DFT results

crystal, symmetry, theory, density of states within about 0.2 eV of the Fermi energy [states/eV per atom], average Fermi velocity [10⁵ m/s]
tetragonal TiNbCu2, P4/mmm, AM05, 0.902, 4.292